First-principles data

Calculations on ilmenite-type LiAsO3 [R-3] (temperature: 300, mass of: Li, mass: 39.1) with Boltzmann equation in r²SCAN, with Li's mass set to 39.1 yield a mean lattice thermal conductivity at 300 K by the Boltzmann equation in r2SCAN, with one element's mass changed of 11.05 W/(m K), a lattice thermal conductivity in its best direction at 300 K by the Boltzmann equation in r2SCAN, with one element's mass changed of 14.60 W/(m K), a lattice thermal conductivity in its worst direction at 300 K by the Boltzmann equation in r2SCAN, with one element's mass changed of 3.94 W/(m K), a ratio of the best direction's lattice thermal conductivity to the worst's at 300 K by the Boltzmann equation in r2SCAN, with one element's mass changed of 3.70, a mean lattice thermal conductivity with one isotope of each element at 300 K by the Boltzmann equation in r2SCAN, with one element's mass changed of 11.25 W/(m K) and a mean width of the phonons, as a share of their frequency, at 300 K by the Boltzmann equation in r2SCAN, with one element's mass changed of 1.69 %.
Calculations on KAuSe [Cmcm] (temperature: 300, mass of: Au, mass: 64.0) with Boltzmann equation in r²SCAN, with Au's mass set to 64 yield a mean lattice thermal conductivity at 300 K by the Boltzmann equation in r2SCAN, with one element's mass changed of 0.83 W/(m K), a lattice thermal conductivity in its best direction at 300 K by the Boltzmann equation in r2SCAN, with one element's mass changed of 1.40 W/(m K), a lattice thermal conductivity in its worst direction at 300 K by the Boltzmann equation in r2SCAN, with one element's mass changed of 0.50 W/(m K), a ratio of the best direction's lattice thermal conductivity to the worst's at 300 K by the Boltzmann equation in r2SCAN, with one element's mass changed of 2.81, a mean lattice thermal conductivity with one isotope of each element at 300 K by the Boltzmann equation in r2SCAN, with one element's mass changed of 0.83 W/(m K) and a mean width of the phonons, as a share of their frequency, at 300 K by the Boltzmann equation in r2SCAN, with one element's mass changed of 7.82 %.
With Boltzmann equation in r²SCAN, with Pb's mass set to 137.3, we obtain for margarosanite (Ca₂PbSi₃O₉) (temperature: 300, mass of: Pb, mass: 137.3) a mean lattice thermal conductivity at 300 K by the Boltzmann equation in r2SCAN, with one element's mass changed of 2.01 W/(m K), a lattice thermal conductivity in its best direction at 300 K by the Boltzmann equation in r2SCAN, with one element's mass changed of 2.55 W/(m K), a lattice thermal conductivity in its worst direction at 300 K by the Boltzmann equation in r2SCAN, with one element's mass changed of 1.65 W/(m K), a ratio of the best direction's lattice thermal conductivity to the worst's at 300 K by the Boltzmann equation in r2SCAN, with one element's mass changed of 1.54, a mean lattice thermal conductivity with one isotope of each element at 300 K by the Boltzmann equation in r2SCAN, with one element's mass changed of 2.02 W/(m K) and a mean width of the phonons, as a share of their frequency, at 300 K by the Boltzmann equation in r2SCAN, with one element's mass changed of 2.47 %.
Calculations on chalcopyrite LiAlTe₂ (temperature: 300, mass of: Li, mass: 107.9) with Boltzmann equation in r²SCAN, with Li's mass set to 107.9 yield a mean lattice thermal conductivity at 300 K by the Boltzmann equation in r2SCAN, with one element's mass changed of 2.78 W/(m K), a lattice thermal conductivity in its best direction at 300 K by the Boltzmann equation in r2SCAN, with one element's mass changed of 3.02 W/(m K), a lattice thermal conductivity in its worst direction at 300 K by the Boltzmann equation in r2SCAN, with one element's mass changed of 2.66 W/(m K), a ratio of the best direction's lattice thermal conductivity to the worst's at 300 K by the Boltzmann equation in r2SCAN, with one element's mass changed of 1.14, a mean lattice thermal conductivity with one isotope of each element at 300 K by the Boltzmann equation in r2SCAN, with one element's mass changed of 2.83 W/(m K) and a mean width of the phonons, as a share of their frequency, at 300 K by the Boltzmann equation in r2SCAN, with one element's mass changed of 1.56 %.
Calculations on trirutile MgSb₂O₆ (temperature: 300, mass of: Mg, mass: 65.4) with Boltzmann equation in r²SCAN, with Mg's mass set to 65.4 yield a mean lattice thermal conductivity at 300 K by the Boltzmann equation in r2SCAN, with one element's mass changed of 31.23 W/(m K), a lattice thermal conductivity in its best direction at 300 K by the Boltzmann equation in r2SCAN, with one element's mass changed of 34.85 W/(m K), a lattice thermal conductivity in its worst direction at 300 K by the Boltzmann equation in r2SCAN, with one element's mass changed of 29.42 W/(m K), a ratio of the best direction's lattice thermal conductivity to the worst's at 300 K by the Boltzmann equation in r2SCAN, with one element's mass changed of 1.18, a mean lattice thermal conductivity with one isotope of each element at 300 K by the Boltzmann equation in r2SCAN, with one element's mass changed of 32.27 W/(m K) and a mean width of the phonons, as a share of their frequency, at 300 K by the Boltzmann equation in r2SCAN, with one element's mass changed of 0.78 %.
Calculations on EuGd₃S₄ [Pmmm] (temperature: 300, mass of: S, mass: 128.0) with Boltzmann equation in r²SCAN, with S's mass set to 128 (remark: without scattering by electrons or spins; metallic, and in good metals electrons carry most of the heat; the lattice part leaves out scattering by electrons, so may be too high) yield a mean lattice thermal conductivity at 300 K by the Boltzmann equation in r2SCAN, with one element's mass changed of 20.23 W/(m K), a lattice thermal conductivity in its best direction at 300 K by the Boltzmann equation in r2SCAN, with one element's mass changed of 22.66 W/(m K), a lattice thermal conductivity in its worst direction at 300 K by the Boltzmann equation in r2SCAN, with one element's mass changed of 18.79 W/(m K), a ratio of the best direction's lattice thermal conductivity to the worst's at 300 K by the Boltzmann equation in r2SCAN, with one element's mass changed of 1.21, a mean lattice thermal conductivity with one isotope of each element at 300 K by the Boltzmann equation in r2SCAN, with one element's mass changed of 21.22 W/(m K) and a lattice thermal conductivity along a at 300 K by the Boltzmann equation in r2SCAN, with one element's mass changed of 19.23 W/(m K).
With Boltzmann equation in r²SCAN, with Hg's mass set to 65.4, we obtain for ordered Hg₀.₅Cd₀.₅Se₀.₅S₀.₅ [R3m] (temperature: 300, mass of: Hg, mass: 65.4) a mean lattice thermal conductivity at 300 K by the Boltzmann equation in r2SCAN, with one element's mass changed of 1.89 W/(m K), a lattice thermal conductivity in its best direction at 300 K by the Boltzmann equation in r2SCAN, with one element's mass changed of 1.89 W/(m K), a lattice thermal conductivity in its worst direction at 300 K by the Boltzmann equation in r2SCAN, with one element's mass changed of 1.89 W/(m K), a ratio of the best direction's lattice thermal conductivity to the worst's at 300 K by the Boltzmann equation in r2SCAN, with one element's mass changed of 1.00, a mean lattice thermal conductivity with one isotope of each element at 300 K by the Boltzmann equation in r2SCAN, with one element's mass changed of 1.89 W/(m K) and a mean width of the phonons, as a share of their frequency, at 300 K by the Boltzmann equation in r2SCAN, with one element's mass changed of 7.35 %.
Calculations on Cu₂GaBS₄ [I4̄] (temperature: 300, mass of: B, mass: 3.0) with Boltzmann equation in r²SCAN, with B's mass set to 3 yield a mean lattice thermal conductivity at 300 K by the Boltzmann equation in r2SCAN, with one element's mass changed of 6.97 W/(m K), a lattice thermal conductivity in its best direction at 300 K by the Boltzmann equation in r2SCAN, with one element's mass changed of 7.28 W/(m K), a lattice thermal conductivity in its worst direction at 300 K by the Boltzmann equation in r2SCAN, with one element's mass changed of 6.81 W/(m K), a ratio of the best direction's lattice thermal conductivity to the worst's at 300 K by the Boltzmann equation in r2SCAN, with one element's mass changed of 1.07, a mean lattice thermal conductivity with one isotope of each element at 300 K by the Boltzmann equation in r2SCAN, with one element's mass changed of 7.06 W/(m K) and a mean width of the phonons, as a share of their frequency, at 300 K by the Boltzmann equation in r2SCAN, with one element's mass changed of 1.90 %.
Calculations on BiScO₄ [P2/c] (temperature: 300, mass of: Bi, mass: 45.0) with Boltzmann equation in r²SCAN, with Bi's mass set to 45 yield a mean lattice thermal conductivity at 300 K by the Boltzmann equation in r2SCAN, with one element's mass changed of 14.39 W/(m K), a lattice thermal conductivity in its best direction at 300 K by the Boltzmann equation in r2SCAN, with one element's mass changed of 15.50 W/(m K), a lattice thermal conductivity in its worst direction at 300 K by the Boltzmann equation in r2SCAN, with one element's mass changed of 13.49 W/(m K), a ratio of the best direction's lattice thermal conductivity to the worst's at 300 K by the Boltzmann equation in r2SCAN, with one element's mass changed of 1.15, a mean lattice thermal conductivity with one isotope of each element at 300 K by the Boltzmann equation in r2SCAN, with one element's mass changed of 14.40 W/(m K) and a mean width of the phonons, as a share of their frequency, at 300 K by the Boltzmann equation in r2SCAN, with one element's mass changed of 1.17 %.
With Boltzmann equation in r²SCAN, with Zn's mass set to 24.3, we obtain for Zn₃V₂O₈ [Cmce] (temperature: 300, mass of: Zn, mass: 24.3) a mean lattice thermal conductivity at 300 K by the Boltzmann equation in r2SCAN, with one element's mass changed of 4.39 W/(m K), a lattice thermal conductivity in its best direction at 300 K by the Boltzmann equation in r2SCAN, with one element's mass changed of 5.37 W/(m K), a lattice thermal conductivity in its worst direction at 300 K by the Boltzmann equation in r2SCAN, with one element's mass changed of 3.89 W/(m K), a ratio of the best direction's lattice thermal conductivity to the worst's at 300 K by the Boltzmann equation in r2SCAN, with one element's mass changed of 1.38, a mean lattice thermal conductivity with one isotope of each element at 300 K by the Boltzmann equation in r2SCAN, with one element's mass changed of 4.40 W/(m K) and a mean width of the phonons, as a share of their frequency, at 300 K by the Boltzmann equation in r2SCAN, with one element's mass changed of 3.38 %.
Calculations on GdBiTe [P4/nmm] (temperature: 300, grain: 50, mass of: Bi, mass: 52.2) with Boltzmann equation in r²SCAN, with Bi's mass set to 52.2 (remark: without scattering by electrons or spins; metallic, and in good metals electrons carry most of the heat; the lattice part leaves out scattering by electrons, so may be too high) yield a mean lattice thermal conductivity at 300 K by the Boltzmann equation in r2SCAN, with one element's mass changed of 6.20 W/(m K), a lattice thermal conductivity in its best direction at 300 K by the Boltzmann equation in r2SCAN, with one element's mass changed of 8.38 W/(m K), a lattice thermal conductivity in its worst direction at 300 K by the Boltzmann equation in r2SCAN, with one element's mass changed of 1.85 W/(m K), a ratio of the best direction's lattice thermal conductivity to the worst's at 300 K by the Boltzmann equation in r2SCAN, with one element's mass changed of 4.54, a mean lattice thermal conductivity with one isotope of each element at 300 K by the Boltzmann equation in r2SCAN, with one element's mass changed of 6.26 W/(m K) and a lattice thermal conductivity along a at 300 K by the Boltzmann equation in r2SCAN, with one element's mass changed of 8.38 W/(m K).
With Boltzmann equation in r²SCAN, with Si's mass set to 47.9, we obtain for Al₄SiO₈ [C2/m] (temperature: 300, mass of: Si, mass: 47.9) a mean lattice thermal conductivity at 300 K by the Boltzmann equation in r2SCAN, with one element's mass changed of 24.91 W/(m K), a lattice thermal conductivity in its best direction at 300 K by the Boltzmann equation in r2SCAN, with one element's mass changed of 36.51 W/(m K), a lattice thermal conductivity in its worst direction at 300 K by the Boltzmann equation in r2SCAN, with one element's mass changed of 14.98 W/(m K), a ratio of the best direction's lattice thermal conductivity to the worst's at 300 K by the Boltzmann equation in r2SCAN, with one element's mass changed of 2.44, a mean lattice thermal conductivity with one isotope of each element at 300 K by the Boltzmann equation in r2SCAN, with one element's mass changed of 24.99 W/(m K) and a mean width of the phonons, as a share of their frequency, at 300 K by the Boltzmann equation in r2SCAN, with one element's mass changed of 1.00 %.
Calculations on ordered Cd₀.₅Zn₀.₅PbAs₂ [I4̄] (temperature: 300, mass of: Pb, mass: 118.7) with Boltzmann equation in r²SCAN+rVV10, with Pb's mass set to 118.7 (remark: without scattering by electrons; metallic, and in good metals electrons carry most of the heat; the lattice part leaves out scattering by electrons, so may be too high) yield a mean lattice thermal conductivity at 300 K by the Boltzmann equation in r2SCAN, with one element's mass changed of 7.73 W/(m K), a lattice thermal conductivity in its best direction at 300 K by the Boltzmann equation in r2SCAN, with one element's mass changed of 7.84 W/(m K), a lattice thermal conductivity in its worst direction at 300 K by the Boltzmann equation in r2SCAN, with one element's mass changed of 7.51 W/(m K), a ratio of the best direction's lattice thermal conductivity to the worst's at 300 K by the Boltzmann equation in r2SCAN, with one element's mass changed of 1.04, a mean lattice thermal conductivity with one isotope of each element at 300 K by the Boltzmann equation in r2SCAN, with one element's mass changed of 7.79 W/(m K) and a lattice thermal conductivity along a at 300 K by the Boltzmann equation in r2SCAN, with one element's mass changed of 7.84 W/(m K).
Calculations on Ba₂ThSe₄ [Pbam] (temperature: 300, mass of: Se, mass: 127.6) with Boltzmann equation in r²SCAN+rVV10, with Se's mass set to 127.6 yield a mean lattice thermal conductivity at 300 K by the Boltzmann equation in r2SCAN, with one element's mass changed of 2.25 W/(m K), a lattice thermal conductivity in its best direction at 300 K by the Boltzmann equation in r2SCAN, with one element's mass changed of 3.29 W/(m K), a lattice thermal conductivity in its worst direction at 300 K by the Boltzmann equation in r2SCAN, with one element's mass changed of 1.50 W/(m K), a ratio of the best direction's lattice thermal conductivity to the worst's at 300 K by the Boltzmann equation in r2SCAN, with one element's mass changed of 2.20, a mean lattice thermal conductivity with one isotope of each element at 300 K by the Boltzmann equation in r2SCAN, with one element's mass changed of 2.29 W/(m K) and a mean width of the phonons, as a share of their frequency, at 300 K by the Boltzmann equation in r2SCAN, with one element's mass changed of 1.31 %.
With Boltzmann equation in r²SCAN+rVV10, with Ga's mass set to 114.8, we obtain for Ga₂TeS₂ [I4₁md] (temperature: 300, mass of: Ga, mass: 114.8) a mean lattice thermal conductivity at 300 K by the Boltzmann equation in r2SCAN, with one element's mass changed of 4.29 W/(m K), a lattice thermal conductivity in its best direction at 300 K by the Boltzmann equation in r2SCAN, with one element's mass changed of 4.38 W/(m K), a lattice thermal conductivity in its worst direction at 300 K by the Boltzmann equation in r2SCAN, with one element's mass changed of 4.24 W/(m K), a ratio of the best direction's lattice thermal conductivity to the worst's at 300 K by the Boltzmann equation in r2SCAN, with one element's mass changed of 1.03, a mean lattice thermal conductivity with one isotope of each element at 300 K by the Boltzmann equation in r2SCAN, with one element's mass changed of 4.38 W/(m K) and a mean width of the phonons, as a share of their frequency, at 300 K by the Boltzmann equation in r2SCAN, with one element's mass changed of 1.09 %.
Calculations on cubic perovskite BaSnO₃ (temperature: 300, grain: 20, mass of: O, mass: 4.0) with Boltzmann equation in r²SCAN, with O's mass set to 4 yield a mean lattice thermal conductivity at 300 K by the Boltzmann equation in r2SCAN, with one element's mass changed of 14.22 W/(m K), a lattice thermal conductivity in its best direction at 300 K by the Boltzmann equation in r2SCAN, with one element's mass changed of 14.22 W/(m K), a lattice thermal conductivity in its worst direction at 300 K by the Boltzmann equation in r2SCAN, with one element's mass changed of 14.22 W/(m K), a ratio of the best direction's lattice thermal conductivity to the worst's at 300 K by the Boltzmann equation in r2SCAN, with one element's mass changed of 1.00, a mean lattice thermal conductivity with one isotope of each element at 300 K by the Boltzmann equation in r2SCAN, with one element's mass changed of 14.91 W/(m K) and a mean width of the phonons, as a share of their frequency, at 300 K by the Boltzmann equation in r2SCAN, with one element's mass changed of 2.12 %.
Calculations on Ge₃Te₄ [C2/m] (temperature: 300, mass of: Ge, mass: 145.0) with Boltzmann equation in r²SCAN+rVV10, with Ge's mass set to 145 (remark: without scattering by electrons; metallic, and in good metals electrons carry most of the heat; the lattice part leaves out scattering by electrons, so may be too high) yield a mean lattice thermal conductivity at 300 K by the Boltzmann equation in r2SCAN, with one element's mass changed of 1.15 W/(m K), a lattice thermal conductivity in its best direction at 300 K by the Boltzmann equation in r2SCAN, with one element's mass changed of 1.80 W/(m K), a lattice thermal conductivity in its worst direction at 300 K by the Boltzmann equation in r2SCAN, with one element's mass changed of 0.50 W/(m K), a ratio of the best direction's lattice thermal conductivity to the worst's at 300 K by the Boltzmann equation in r2SCAN, with one element's mass changed of 3.61, a mean lattice thermal conductivity with one isotope of each element at 300 K by the Boltzmann equation in r2SCAN, with one element's mass changed of 1.16 W/(m K) and a lattice thermal conductivity along a at 300 K by the Boltzmann equation in r2SCAN, with one element's mass changed of 0.65 W/(m K).
Calculations on Ba3Cr2S6 [R-3c] (temperature: 300, mass of: Ba, mass: 45.0) with Boltzmann equation in r²SCAN, with Ba's mass set to 45 (remark: without scattering by spins) yield a mean lattice thermal conductivity at 300 K by the Boltzmann equation in r2SCAN, with one element's mass changed of 2.62 W/(m K), a lattice thermal conductivity in its best direction at 300 K by the Boltzmann equation in r2SCAN, with one element's mass changed of 3.21 W/(m K), a lattice thermal conductivity in its worst direction at 300 K by the Boltzmann equation in r2SCAN, with one element's mass changed of 2.33 W/(m K), a ratio of the best direction's lattice thermal conductivity to the worst's at 300 K by the Boltzmann equation in r2SCAN, with one element's mass changed of 1.38, a mean lattice thermal conductivity with one isotope of each element at 300 K by the Boltzmann equation in r2SCAN, with one element's mass changed of 2.64 W/(m K) and a lattice thermal conductivity along a at 300 K by the Boltzmann equation in r2SCAN, with one element's mass changed of 2.33 W/(m K).
With Boltzmann equation in r²SCAN, with Ca's mass set to 87.6, we obtain for CaMg₂As₂ [P3̄m1] (temperature: 300, grain: 20, mass of: Ca, mass: 87.6) a mean lattice thermal conductivity at 300 K by the Boltzmann equation in r2SCAN, with one element's mass changed of 6.00 W/(m K), a lattice thermal conductivity in its best direction at 300 K by the Boltzmann equation in r2SCAN, with one element's mass changed of 6.03 W/(m K), a lattice thermal conductivity in its worst direction at 300 K by the Boltzmann equation in r2SCAN, with one element's mass changed of 5.93 W/(m K), a ratio of the best direction's lattice thermal conductivity to the worst's at 300 K by the Boltzmann equation in r2SCAN, with one element's mass changed of 1.02, a mean lattice thermal conductivity with one isotope of each element at 300 K by the Boltzmann equation in r2SCAN, with one element's mass changed of 6.16 W/(m K) and a mean width of the phonons, as a share of their frequency, at 300 K by the Boltzmann equation in r2SCAN, with one element's mass changed of 1.01 %.
With Boltzmann equation in r²SCAN, with Cu's mass set to 197, we obtain for PbCu₂O₂ [C2/c] (temperature: 300, mass of: Cu, mass: 197.0) a mean lattice thermal conductivity at 300 K by the Boltzmann equation in r2SCAN, with one element's mass changed of 2.46 W/(m K), a lattice thermal conductivity in its best direction at 300 K by the Boltzmann equation in r2SCAN, with one element's mass changed of 3.06 W/(m K), a lattice thermal conductivity in its worst direction at 300 K by the Boltzmann equation in r2SCAN, with one element's mass changed of 2.08 W/(m K), a ratio of the best direction's lattice thermal conductivity to the worst's at 300 K by the Boltzmann equation in r2SCAN, with one element's mass changed of 1.47, a mean lattice thermal conductivity with one isotope of each element at 300 K by the Boltzmann equation in r2SCAN, with one element's mass changed of 2.48 W/(m K) and a mean width of the phonons, as a share of their frequency, at 300 K by the Boltzmann equation in r2SCAN, with one element's mass changed of 1.84 %.
Calculations on CsPd2O3 [R-3m] (temperature: 300, grain: 20, mass of: O, mass: 64.0) with Boltzmann equation in r²SCAN, with O's mass set to 64 yield a mean lattice thermal conductivity at 300 K by the Boltzmann equation in r2SCAN, with one element's mass changed of 4.52 W/(m K), a lattice thermal conductivity in its best direction at 300 K by the Boltzmann equation in r2SCAN, with one element's mass changed of 5.88 W/(m K), a lattice thermal conductivity in its worst direction at 300 K by the Boltzmann equation in r2SCAN, with one element's mass changed of 1.79 W/(m K), a ratio of the best direction's lattice thermal conductivity to the worst's at 300 K by the Boltzmann equation in r2SCAN, with one element's mass changed of 3.28, a mean lattice thermal conductivity with one isotope of each element at 300 K by the Boltzmann equation in r2SCAN, with one element's mass changed of 4.66 W/(m K) and a mean width of the phonons, as a share of their frequency, at 300 K by the Boltzmann equation in r2SCAN, with one element's mass changed of 1.09 %.
Calculations on AgAlSiSe4 [I-4] (temperature: 300, mass of: Ag, mass: 63.5) with Boltzmann equation in r²SCAN+rVV10, with Ag's mass set to 63.5 yield a mean lattice thermal conductivity at 300 K by the Boltzmann equation in r2SCAN, with one element's mass changed of 2.25 W/(m K), a lattice thermal conductivity in its best direction at 300 K by the Boltzmann equation in r2SCAN, with one element's mass changed of 2.34 W/(m K), a lattice thermal conductivity in its worst direction at 300 K by the Boltzmann equation in r2SCAN, with one element's mass changed of 2.20 W/(m K), a ratio of the best direction's lattice thermal conductivity to the worst's at 300 K by the Boltzmann equation in r2SCAN, with one element's mass changed of 1.07, a mean lattice thermal conductivity with one isotope of each element at 300 K by the Boltzmann equation in r2SCAN, with one element's mass changed of 2.27 W/(m K) and a mean width of the phonons, as a share of their frequency, at 300 K by the Boltzmann equation in r2SCAN, with one element's mass changed of 2.18 %.
With Boltzmann equation in r²SCAN, with Hg's mass set to 112.4, we obtain for HgWN2 [P63/mmc] (temperature: 300, grain: 50, mass of: Hg, mass: 112.4) (remark: without scattering by electrons; metallic, and in good metals electrons carry most of the heat; the lattice part leaves out scattering by electrons, so may be too high) a mean lattice thermal conductivity at 300 K by the Boltzmann equation in r2SCAN, with one element's mass changed of 70.08 W/(m K), a lattice thermal conductivity in its best direction at 300 K by the Boltzmann equation in r2SCAN, with one element's mass changed of 84.39 W/(m K), a lattice thermal conductivity in its worst direction at 300 K by the Boltzmann equation in r2SCAN, with one element's mass changed of 41.47 W/(m K), a ratio of the best direction's lattice thermal conductivity to the worst's at 300 K by the Boltzmann equation in r2SCAN, with one element's mass changed of 2.04, a mean lattice thermal conductivity with one isotope of each element at 300 K by the Boltzmann equation in r2SCAN, with one element's mass changed of 76.81 W/(m K) and a lattice thermal conductivity along a at 300 K by the Boltzmann equation in r2SCAN, with one element's mass changed of 84.39 W/(m K).
With Boltzmann equation in r²SCAN, with Li's mass set to 1, we obtain for 2H-LiNbS₂ (temperature: 300, mass of: Li, mass: 1.0) a mean lattice thermal conductivity at 300 K by the Boltzmann equation in r2SCAN, with one element's mass changed of 27.21 W/(m K), a lattice thermal conductivity in its best direction at 300 K by the Boltzmann equation in r2SCAN, with one element's mass changed of 36.27 W/(m K), a lattice thermal conductivity in its worst direction at 300 K by the Boltzmann equation in r2SCAN, with one element's mass changed of 9.10 W/(m K), a ratio of the best direction's lattice thermal conductivity to the worst's at 300 K by the Boltzmann equation in r2SCAN, with one element's mass changed of 3.98, a mean lattice thermal conductivity with one isotope of each element at 300 K by the Boltzmann equation in r2SCAN, with one element's mass changed of 27.95 W/(m K) and a mean width of the phonons, as a share of their frequency, at 300 K by the Boltzmann equation in r2SCAN, with one element's mass changed of 1.30 %.